{"compound": "monoclinic Li2CoO3", "space_group": "C2/m", "method": "r2SCAN+U", "calculated direct gap E_g^dir [eV]": 1.62}
{"compound": "orthorhombic Au2HgP2", "space_group": "Cmcm", "method": "r2SCAN+rVV10", "V/N [Å³/atom]": 20.6}
{"compound": "La2Ni2InH5", "space_group": "P4/mbm", "method": "DFT-r2SCAN", "density ρ [g/cm^3]": 6.48, "cohesive energy of the solid [eV atom⁻¹]": 3.55, "N(E_F) [per eV per atom]": 0.529}
{"compound": "monoclinic Hg3SeS2", "space_group": "C2", "method": "r2SCAN+D4", "density ρ [g/cm^3]": 8.17, "energy relative to competing phases [meV per atom]": 4}
{"compound": "monoclinic CsNaSi2", "space_group": "C2/c", "method": "DFT-r2SCAN", "V/N [Å³/atom]": 33.8}
{"compound": "Fe3Co2", "space_group": "I4/mmm", "method": "DFT-r2SCAN", "V/N [Å³/atom]": 11.5}
{"compound": "rhombohedral LiYTe2", "space_group": "R-3m", "method": "DFT-r2SCAN", "density ρ [g/cm^3]": 5.03, "energy relative to competing phases [meV per atom]": -29, "cohesive energy of the solid [eV atom⁻¹]": 4.10}
{"compound": "tetragonal Li2Mn5Ga5", "space_group": "P4/mmm", "method": "DFT-r2SCAN", "magnetization M [μB per atom]": 0.33}